| Formula | System | Theory | Y-I distance [Å] |
|---|---|---|---|
| gaseous YI⁻ | doublet, anion of: yttrium monoiodide | ωB97X-D3(BJ) | 2.864 |
| gaseous YI⁺ | doublet, cation of: yttrium monoiodide | ωB97X-D3(BJ) | 2.618 |